Computed values

Compound & System & Theory & Mean linear strain ε$_{lin}$ if the fixed-cell constraint were released [%] & Doping-induced linear strain coefficient β (ε = βN) [Å^3] \\
\hline
diamond (Fd-3m) with Ga on 1.56% of the C sites (2.8×10²¹ cm⁻³) & periodic array of neutral dopants, at the undoped r2SCAN lattice & DFT-r2SCAN & 1.007 & 3.63 \\